DFT results

crystal  case  theory  remark  ion-clamped dielectric constant perpendicular to c  out-of-plane optical dielectric constant (parallel to c)
wurtzite AlN with 16.7% Mg and 16.7% Ti on the cation sublattice  (0001) film at 0% biaxial strain, one quasi-random Al32Mg8Ti8N48 cell  PBEsol  the same calculation in r2SCAN+rVV10 missed its lab check  5.41  5.80